First-principles data

We ran HSE06+rVV10 on r²SCAN+rVV10 geometries on one Ag atom on free-standing graphene with a single C vacancy under 4% biaxial tensile strain (remark: the same calculation in r2SCAN+rVV10 missed its lab check) and found that its binding energy at the global-minimum site with respect to the free atom, positive if bound is 2.70 eV, its relative energy of the permeation transition state (reference: isolated atom) is -0.99 eV, its energy change from an adatom on the pristine sheet to the most stable site is -2.52 eV and its energy relative to an adatom on the pristine sheet at the transition state for passing through is -0.81 eV.
We ran HSE06-D3(BJ) on r²SCAN+rVV10 geometries on one H2O molecule on free-standing monolayer 1H-WSe2 with two Se vacancies, one in each face and as close as they can be (physically adsorbed) (remark: the molecule can also react with the sheet) and found that its theoretical Eg at Γ (79-atom periodic sheet) is 1.66 eV.
When As_B in zinc-blende boron phosphide is calculated with r²SCAN with HSE06 band edges, the ZPL position for electron capture by a center of charge +2 is 0.98 eV, the Franck-Condon shift dFC for capture of an electron by a center of charge +2 is 0.09 eV, the mean phonon energy ħω for electron capture at q = +2 is 61 meV, the lower bound on the Huang–Rhys factor S for electron capture in charge state +2 is 1.5, the classical CC-diagram barrier to nonradiative electron trapping by a defect of charge +2 is 2.22 eV and the PL FWHM (300 K, electron capture, initial charge +2) is 0.19 eV.
When Cl_i in zirconium trialuminide (Al3Zr) (#221) is calculated with r2SCAN (remark: not checked against measurements), the E_f − E_f,min for Cl sites, Al-rich limit bounded by zero native defect formation energy is 3.27 eV, the E_f − E_f,min for Cl sites, Zr-rich limit bounded by zero native defect formation energy is 2.53 eV and the formation energy relative to the most stable Cl site, at the midpoint of the chemical potential range is 2.59 eV.
We ran LAK on r²SCAN geometries on a Zn atom (bonded to 5 O; to 3 O without the defect; 2.31 Å from the defect) at interstitial H (charge +1; as a hydroxyl; nearest metals Zn at 2.3 Å, Zn at 2.3 Å, In at 2.6 Å, In at 2.9 Å and In at 3.0 Å) in amorphous In-Ga-Zn oxide (In:Ga:Zn = 3:1:2) (remark: such values missed their lab check; a learned potential made the glass) and found that its ⁶⁷Zn quadrupole coupling C_Q (eQV_zz/h) is 31.7 MHz.
We ran HSE06//r²SCAN+rVV10 on the clean (100) surface of MgO following HF adsorption to a coverage of 0.7 molecules/nm² (1.41 nm² surface cell) and found that its E_vac(modified) − E_vac(unmodified), each relative to the potential deep in the slab is 0.55 eV.
We ran r²SCAN-D4//ωB97X-D3(BJ) on the gas-phase dissociative electron attachment e⁻ + Zn(iBu) → Zn + iBu⁻ (remark: not checked against measurements) and found that its thermodynamic energy threshold E_thr at 0 K is 0.67 eV.
We ran PBEsol on r²SCAN+rVV10 geometries on an M-phase (P21/c) ZrO2 (011) film with 8 layers of metal ions and vacuum on both sides (H2O uptake: 5 per 38 Å² per face) (remark: not checked against measurements; some molecules are loosely bound and turn easily; sensitive to the arrangement of H) and found that its vacuum-level difference ΔE_vac between the two sides (absolute value) is 0.00 eV.
When a Zn atom (bonded to 4 O; 3.44 Å from the defect) at an O vacancy (charge +2; the missing O was bonded to 2 In and 1 Ga; nearest metals In at 2.2 Å, Ga at 2.5 Å, Zn at 3.2 Å, Zn at 3.3 Å and In at 3.3 Å) in amorphous phase of In-Ga-Zn-O with 5:1:6 cation stoichiometry is calculated with r2SCAN (remark: not checked against measurements; a learned potential made the glass; includes a lasting rearrangement of the glass; without the cell's charged background, about 0.2 eV higher per unit of positive charge; with the core hole its sign may differ), the initial-state zinc 1s core-electron binding energy minus its mean value in the film without defects is 0.18 eV and the Zn 1s BE shift (initial state only, same atom, defective minus pristine) is -0.09 eV.
When CHOH adsorbed on Mo(110) already carrying 7.1 F adatoms per square nanometre (surface cell area 1.12 nm²) is calculated with RPBE//rev-vdW-DF2 (remark: the same calculation in rev-vdW-DF2 missed its lab check on clean surfaces; the layer rearranges into a higher form than its reference, and a lower one may exist; an adsorbed state may be short-lived), the coverage-induced change in adsorption energy from the clean surface (positive if weaker) is 0.71 eV.
When the reaction Ru(PhEt)(chd)* → Ru(cyclo[C(CHCH3)CHCHCHCHCH])(chd)* + H* on Ru(0001) precovered with 5.0 H per nm² (1.59 nm² cell, PhEt: ethylbenzene, chd: 1,3-cyclohexadiene) is calculated with harmonic transition-state theory on rev-vdW-DF2 (remark: this method missed its lab check on clean surfaces' barriers; the search may have missed a lower arrangement of the layer; may be too fast, as any rise to the separated fragments isn't counted), the decadic logarithm of the forward rate coefficient in s⁻¹ at 200 °C is 11.0, the decadic logarithm of the forward rate coefficient in s⁻¹ at 300 °C is 11.4 and the decadic logarithm of the forward rate coefficient in s⁻¹ at 400 °C is 11.7.
We ran HSE06-D3(BJ) on r²SCAN+rVV10 geometries on an antiparallel bilayer of SnSe2 on ZrSe2 midway between AbC AcB and AbC BaC stacking (sites lettered from the bottom, anions in capitals, strained to a common lattice) (remark: not checked against measurements; sensitive to the layer spacing, which this method didn't relax) and found that its relative stacking energy (AbC AcB set to zero) is 33.81 meV per unit cell.